Simulation summary

Formula	Functional	Remark	Thermochemical threshold energy at 0 K [eV]
dissociative electron capture by VCl$_3$(NCO) in the gas phase giving VCl$_3$ + NCO⁻	CCSD(T)//ωB97X-D3(BJ)	not checked against measurements; some of this molecule's thresholds have a large triples correction	-0.14